First-principles data

Zn2GePbP4 (I-4)
functional: HSE
calculated Eg^dir: 1.273 eV
direction-averaged hole mass mh (harmonic mean): 0.174 m0

Sc2CoAl4Ge2 (I4/mmm), (100) plane strained biaxially by -3.6%, remaining dimensions unchanged
functional: PET-OMat-S (machine-learned potential)
strain energy: 35.93 meV/atom
mean in-plane stress (negative in compression): -10.22 GPa